When the gas-phase dissociative ionization e⁻ + COS → CO + S⁺ + 2 e⁻ is calculated with ωB97M-V//ωB97X-D3(BJ) (remark: not checked against measurements), the thermochemical threshold energy at 0 K is 13.58 eV. When the gas-phase dissociative ionization e⁻ + WBr → W⁺ + Br + 2 e⁻ is calculated with CCSD(T)//ωB97X-D3(BJ) (remark: not checked against measurements; includes a large, rough spin-orbit shift), the thermochemical threshold energy at 0 K is 11.17 eV. When the gas-phase ion-pair formation e⁻ + GeMe2Cl2 → GeMe2Cl⁺ + Cl⁻ + e⁻ is calculated with B2GP-PLYP-D3(BJ)//ωB97X-D3(BJ) (remark: not checked against measurements), the thermochemical threshold energy at 0 K is 7.64 eV. We ran B2GP-PLYP-D3(BJ)//ωB97X-D3(BJ) on the gas-phase dissociative ionization e⁻ + ZnMe(OPh) → ZnMe⁺ + OPh + 2 e⁻ (remark: not checked against measurements; spin-contaminated) and found that its thermochemical threshold energy at 0 K is 10.61 eV. When the gas-phase dissociative electron attachment e⁻ + Ga(CH2SiMe3)Cl2 → Ga(CH2SiMe3)Cl⁻ + Cl is calculated with ωB97M-V//ωB97X-D3(BJ) (remark: not checked against measurements), the thermochemical threshold energy at 0 K is 2.29 eV. When the process e⁻ + Ga(SiH3)2 → Ga(SiH3) + SiH3⁻ (dissociative attachment, gas phase) is calculated with CCSD(T)//ωB97X-D3(BJ) (remark: not checked against measurements), the thermochemical threshold energy at 0 K is 0.04 eV. When the gas-phase dissociative electron attachment e⁻ + HfCpCl3 → HfCpCl2⁻ + Cl is calculated with ωB97M-V//ωB97X-D3(BJ) (remark: not checked against measurements; a ground state's spin is unsure), the thermochemical threshold energy at 0 K is 4.33 eV. When the gas-phase dissociative ionization e⁻ + SnEtCl → SnCl + C2H5⁺ + 2 e⁻ is calculated with r2SCAN-D4//ωB97X-D3(BJ) (remark: not checked against measurements), the thermochemical threshold energy at 0 K is 10.23 eV. When the gas-phase dissociative ionization e⁻ + AlH(NHMe) → Al(NHMe) + H⁺ + 2 e⁻ is calculated with PBE0-D3(BJ)//ωB97X-D3(BJ) (remark: not checked against measurements), the thermochemical threshold energy at 0 K is 15.46 eV. We ran ωB97M-V//ωB97X-D3(BJ) on the reaction SeF3(g) + e⁻ → SeF2⁺(g) + F(g) + 2e⁻ (remark: not checked against measurements) and found that its thermochemical threshold energy at 0 K is 12.49 eV. We ran r2SCAN-D4//ωB97X-D3(BJ) on dissociative electron capture by gaseous GeH3(CF3) to give GeH2(CF3) + H⁻ (remark: not checked against measurements) and found that its thermochemical threshold energy at 0 K is 2.82 eV. We ran PBE0-D3(BJ)//ωB97X-D3(BJ) on the gas-phase dissociative electron attachment e⁻ + TaO(OMe) → Ta(OMe) + O⁻ (remark: not checked against measurements) and found that its thermochemical threshold energy at 0 K is 6.71 eV. We ran ωB97M-V//ωB97X-D3(BJ) on the gas-phase dissociative electron attachment e⁻ + BHCl → BH + Cl⁻ (remark: not checked against measurements) and found that its thermochemical threshold energy at 0 K is 0.81 eV. We ran r2SCAN-D4//ωB97X-D3(BJ) on the gas-phase dissociative electron attachment e⁻ + ZnMe(CH2tBu) → Zn(CH2tBu)⁻ + CH3 (remark: not checked against measurements) and found that its thermochemical threshold energy at 0 K is 2.12 eV. When the gas-phase dissociative ionization e⁻ + SiF3(SH) → SiF2(SH)⁺ + F + 2 e⁻ is calculated with ωB97M-V//ωB97X-D3(BJ) (remark: not checked against measurements), the thermochemical threshold energy at 0 K is 14.67 eV. When the gas-phase electron-impact dissociative ionization POI2 + e⁻ → I⁺ + POI + 2e⁻ is calculated with PBE0-D3(BJ)//ωB97X-D3(BJ) (remark: not checked against measurements), the thermochemical threshold energy at 0 K is 11.23 eV. When dissociative electron attachment to gas-phase CaBr2 yielding CaBr⁻ + Br is calculated with B2GP-PLYP-D3(BJ)//ωB97X-D3(BJ) (remark: not checked against measurements), the thermochemical threshold energy at 0 K is 3.02 eV. When the gas-phase dissociative ionization e⁻ + GaH(NEtMe) → GaH⁺ + NEtMe + 2 e⁻ is calculated with ωB97M-V//ωB97X-D3(BJ) (remark: not checked against measurements), the thermochemical threshold energy at 0 K is 9.96 eV. When the gas-phase dissociative ionization e⁻ + WO(OMe) → WO⁺ + OCH3 + 2 e⁻ is calculated with PBE0-D3(BJ)//ωB97X-D3(BJ) (remark: not checked against measurements), the thermochemical threshold energy at 0 K is 12.24 eV. When the gas-phase dissociative ionization e⁻ + Ni(EtCp)F → NiF + EtCp⁺ + 2 e⁻ is calculated with ωB97M-V//ωB97X-D3(BJ) (remark: not checked against measurements; a ground state's spin is unsure), the thermochemical threshold energy at 0 K is 11.43 eV. When the gas-phase reaction e + Mg(NH2) → Mg⁺ + NH2 + 2e is calculated with PBE0-D3(BJ)//ωB97X-D3(BJ) (remark: not checked against measurements), the thermochemical threshold energy at 0 K is 9.48 eV. We ran PBE0-D3(BJ)//ωB97X-D3(BJ) on the gas-phase dissociative electron attachment e⁻ + PhNO2 → Ph⁻ + NO2 (parent molecule: nitrobenzene) (remark: not checked against measurements) and found that its thermochemical threshold energy at 0 K is 2.12 eV. We ran CCSD(T)//ωB97X-D3(BJ) on the gas-phase dissociative ionization e⁻ + SiMe(OEt)2 → Si(OEt)2⁺ + CH3 + 2 e⁻ (remark: not checked against measurements) and found that its thermochemical threshold energy at 0 K is 10.06 eV. When the gas-phase dissociative electron attachment e⁻ + GaH2F → GaH2⁻ + F is calculated with ωB97M-V//ωB97X-D3(BJ) (remark: not checked against measurements), the thermochemical threshold energy at 0 K is 4.47 eV.